Simulation summary

- Co<sub>2</sub>FeCd (Fm-3m), in the unit cell of Co<sub>2</sub>FeAl: DFT (PBE) bulk modulus B<sub>0</sub> 282 GPa
- hafnium diselenide (HfSe<sub>2</sub>), atomically thin sheet: SevenNet-0 (machine-learned potential) average two-dimensional elastic modulus E<sub>2D</sub> 48.12 N/m
- Ga<sub>2</sub>AlN<sub>3</sub> (Imm2): DFT-LDA electron band mass 0.22 mₑ
- GaAlBi<sub>2</sub> (P-4m2): DFT (PBE) bulk modulus B<sub>0</sub> 37 GPa
- MgZnO2 (Pm), +1% biaxial strain in the (010) plane: DFT (PBE) electron band mass 0.26 mₑ
- Ca<sub>2</sub>SbVO<sub>6</sub> (I4/m): PET-OMat-S (machine-learned potential) cell volume per atom 12 Å³ per atom
- strontium aluminum tantalate (Sr<sub>2</sub>AlTaO<sub>6</sub>) (P4/mmm), biaxially strained by -0.75% in the (110) plane: r2SCAN meta-GGA (remark: doubtful) electron band mass 0.43 mₑ
- Ge4S3Se5 (C2): SevenNet-l3i5 (machine-learned potential) cell volume per atom 28 Å³ per atom
- tantalum diselenide (TaSe<sub>2</sub>), atomically thin sheet, uniaxial Δa/a<sub>0</sub> = +1.5% at fixed transverse dimensions, with a the shortest lattice vector: DFT (PBE) (remark: without LO-TO splitting) ω<sub>max</sub>(Γ) 248 cm-1
- Y<sub>2</sub>ScInN<sub>4</sub> (C2/m), +2% biaxial strain in (100), no Poisson relaxation: DFT-LDA theoretical minimum direct band gap 1.408 eV
- Al<sub>4</sub>PAs<sub>3</sub> (Pmm2): DFT (PBEsol) cell volume per atom 22 Å³ per atom
- Ba<sub>2</sub>ZrTiO<sub>6</sub> (P4/mmm), biaxially strained by +1.5% in the (001) plane: PET-OMAD-S+D3(BJ) (machine-learned potential) cell volume per atom 14 Å³ per atom